Computed values

Within a mean-field microkinetic model on rev-vdW-DF2 (worse than guessing on published processes), the Ru3(CO)12/N2O thermal ALD process for Ru on Ru(0001) (doses: 10 Pa for 2 s then 100 Pa for 10 s, with 5 s purges) (remark: this model missed its lab check; the model has no sink for the precursor's carbon, so any that stays limits growth; no sign that the precursor is stable; rests on which adsorbates are assumed to crowd each other; the film may be impure) is found to have a maximum deposition temperature within the ALD window, scanned from 50 to 400 °C of 75 °C.

H2O-based thermal ALD of rhodium from [Rh(η⁵-C5H5)(1,5-COD)] on Rh(211) (doses: 10 Pa for 2 s then 100 Pa for 10 s, with 5 s purges, cod: 1,5-cyclooctadiene) was studied in a mean-field microkinetic model on rev-vdW-DF2 (worse than guessing on published processes) (remark: this model missed its lab check; every site acts as a step edge in the model; the precursor already loosens a ligand as it lands; the model has no sink for the precursor's carbon, so any that stays limits growth; no sign that the precursor is stable; rests on which adsorbates are assumed to crowd each other; the precursor may go on decomposing, so the real window may end far lower; the film may be impure), where its maximum deposition temperature within the ALD window, scanned from 50 to 400 °C equals 400 °C.

Within a mean-field microkinetic model on r²SCAN+rVV10//rev-vdW-DF2 (worse than guessing on published processes), three-step thermal ALD of Ir on Ir(111) (CpIr(ethylene)2 → O3 → H2) (doses: 10 Pa for 2 s then 100 Pa for 10 s then 100 Pa for 10 s, with 5 s purges) (remark: this model missed its lab check; the model has no sink for the precursor's carbon, so any that stays limits growth; no sign that the precursor is stable) is found to have a maximum deposition temperature within the ALD window, scanned from 50 to 400 °C of 400 °C.